Calculated properties

formula  space group  experiment  method  result
Sc2Rh5AuB2  P4/mmm  -  DFT-r2SCAN  net spin moment 0.00 μB/atom
ScTaFe2  Fm-3m, no. 225  -  r²SCAN+rVV10  net spin moment 0.00 μB/atom
LuScNiSi2  C2/m, no. 12  -  DFT-r2SCAN  modulus of elasticity in shear 73.9 GPa; E-modulus 184 GPa
Cu3BrCl2  P3m1, no. 156  -  r²SCAN+rVV10  incompressibility 58 GPa
POI2Br  C2/m, no. 12  -  rev-vdW-DF2  average volume per atom 33.1 Å^3/atom
Be5Cl4F6  P-4, no. 81  -  DFT-r2SCAN  E_form -2.75 eV/atom
TlGe2Te3  C2/m, no. 12  -  HSEsol  E_form -0.11 eV/atom
Rb2LiAlF6  Fm-3m, no. 225  -  r²SCAN0  E_form -3.53 eV/atom
Eu3(BO3)(PO4)  R3m, no. 160  -  r²SCAN+rVV10  theoretical density 6.40 g/cm^3; ΔE vs. competing phases 58 meV per atom; E_coh per atom 6.18 eV/atom; density of states at the Fermi level 0.11 per eV per atom
Au3PSe  R3m, no. 160  -  rev-vdW-DF2  average volume per atom 21.5 Å^3/atom
ε-Bi2O3  -  Bi2O3 (P21/c): band gap = 2.9 eV  r²SCAN+rVV10  calculated energy band gap 2.61 eV
Tl2MgS2  P-3m1  -  r²SCAN+rVV10  net spin moment 0.00 μB/atom